Calculated properties

Crystal & Case & Functional & Remark & 0→1 transition wavenumber (Morse oscillator estimate) [cm⁻¹] \\
\hline
(110) face of zinc-blende ZnS covered with one H2S per outermost zinc atom, with one in three molecules dissociated into SH and H & band of the S-H stretch of weakly hydrogen-bonded SH2 bonded to Zn (the 3rd highest in wavenumber of 3 such; 2 modes per cell) at the reacting site before the step S-H* + SiMe3(NMe2) → S-SiMe3* + HNMe2, in-plane cell area of 1.2 nm² & r2SCAN+rVV10 & rough for a hydrogen-bonded group & 2137 \\
β-Si3N4(0001) surface terminated with 6.0 NH2 and 6.0 NH per nm² & band of the N-H stretch of weakly hydrogen-bonded NH bonded to two Si (one mode per cell) at the reacting site after the step Ru(dmbd)(CO)3 → Ru(dmbd)(CO)2* + CO (dmbd = 2,3-dimethylbutadiene), in-plane cell area of 1.5 nm² & r2SCAN+rVV10 & such values missed their lab check in r2SCAN+rVV10; the product may have lower forms; rough for a hydrogen-bonded group & 3288 \\
(110) surface of GaAs with one OH group bonded to each outermost gallium and one hydrogen atom to each outermost arsenic & band of the O-H stretch of weakly hydrogen-bonded OH bonded to Ga (one mode per cell) at the reacting site after the step O-H* + MoO2Cl2 → O-MoO2Cl* + HCl, in-plane cell area of 1.4 nm² & r2SCAN+rVV10 & the product may have lower forms; rough for a hydrogen-bonded group & 3516 \\
α-cristobalite SiO2(101) with 4.9 single silanols per nm² & band of the O-H stretch of hydrogen-bonded OH bonded to Si (2 modes per cell) at the reacting site before the step Hf-O-H* + AlMe3 → Hf-O-AlMe2* + CH4 (earlier: HfCl4 binds at O-H and loses Cl as HCl, then H2O replaces the grafted group's Cl with OH, releasing HCl (three times)), 1.6 nm² cell & r2SCAN+rVV10 & such values missed their lab check in r2SCAN+rVV10; rough for a hydrogen-bonded group & 3072 \\
hydroxyl-terminated α-Al2O3(0001) (15.3 μ-OH/nm²) & band of the O-H stretch of hydrogen-bonded OH bonded to two Al (the lower in wavenumber of 2 such; one mode per cell) at the reacting site before the step O-SiMe3* + Al2Me6 → O-Al2Me5* + SiMe4 (earlier: SiMe3(NMe2) binds at O-H and loses NMe2 as HNMe2), in-plane cell area of 1.4 nm² & r2SCAN+rVV10 & such values missed their lab check in r2SCAN+rVV10; rough for a hydrogen-bonded group & 3388 \\
amorphous InGaZnO4 with 6.9 OH/nm² & band of the O-H stretch of hydrogen-bonded OH bonded to Ga and In (one mode per cell) at the reacting site after the step O-GaMe2* + H2O → O-GaMe(OH)* + CH4 (earlier: GaMe3 binds at O-H and loses Me as CH4), in-plane cell area of 1.2 nm² & r2SCAN+rVV10 & such values missed their lab check in r2SCAN+rVV10; one small patch, and a learned potential made the glass; the product may have lower forms; rough for a hydrogen-bonded group & 3241 \\
ZrO2(-111) (monoclinic, hydroxylated, 4.5 bridging OH/nm²) & band of the O-H stretch of hydrogen-bonded OH bonded to two Zr (one mode per cell) at the reacting site before the step O-H* + O-HfCl3* → (O)2HfCl2* + HCl (earlier: HfCl4 binds at O-H and loses Cl as HCl), in-plane cell area of 1.3 nm² & r2SCAN+rVV10 & such values missed their lab check in r2SCAN+rVV10; rough for a hydrogen-bonded group & 3422 \\